| formula | space group | case | theory | result |
|---|---|---|---|---|
| orthorhombic lanthanum tantalate | - | ε<sub>biax</sub> = -3.6% in the (010) plane | PBEsol | E<sub>strain</sub> 45.21 meV/atom; average in-plane stress (σ<sub>xx</sub> + σ<sub>yy</sub>)/2 (tensile > 0) -15.25 GPa |
| double perovskite NbScBa<sub>2</sub>O<sub>6</sub> | No. 225 | - | PET-OMat-S (machine-learned potential) | directionally averaged lattice thermal conductivity κ<sub>L</sub> at room temperature 5.248 W/(m·K); κ<sub>l</sub>,avg (300 K, no isotope scattering) 5.261 W/(m·K) |